DFT results

At the r2SCAN+rVV10 level, Tl₂GeS₃ in P1̄, No. 2 shows an average Bader volume per Tl atom of 30.0 Å3, an average Bader volume per Ge atom of 12.6 Å3 and an average Bader volume per S atom of 28.6 Å3. According to r2SCAN+rVV10, C₁₆H₁₇NO in Pc, No. 7 has an average Bader volume per C atom of 10.2 Å3, an average Bader volume per H atom of 6.3 Å3, an average Bader volume per O atom of 16.5 Å3 and an average Bader volume per N atom of 13.0 Å3. According to r2SCAN+rVV10, Y2I3 in C2/m has an average Bader volume per Y atom of 23.7 Å3 and an average Bader volume per I atom of 48.5 Å3. According to r2SCAN+rVV10, hexagonal Hg₂NBr has an average Bader volume per Hg atom of 24.8 Å3, an average Bader volume per N atom of 11.2 Å3 and an average Bader volume per Br atom of 41.0 Å3. At the r2SCAN+rVV10 level, C₁₂H₁₃BrO₃ in P2₁, No. 4 shows an average Bader volume per C atom of 8.7 Å3, an average Bader volume per H atom of 6.1 Å3, an average Bader volume per O atom of 14.7 Å3 and an average Bader volume per Br atom of 35.0 Å3. At the r²SCAN level, Cs3TbF6 in Fm-3m shows an average Bader volume per Cs atom of 38.5 Å3, an average Bader volume per Tb atom of 13.7 Å3 and an average Bader volume per F atom of 19.3 Å3. According to r²SCAN, Mg₂Pd₂Au in C2/m, No. 12 has an average Bader volume per Mg atom of 5.7 Å3, an average Bader volume per Pd atom of 22.5 Å3 and an average Bader volume per Au atom of 24.8 Å3. According to r2SCAN+rVV10, SrIn₂Bi₂ in Cmcm, No. 63 has an average Bader volume per Sr atom of 20.7 Å3, an average Bader volume per In atom of 26.9 Å3 and an average Bader volume per Bi atom of 40.0 Å3.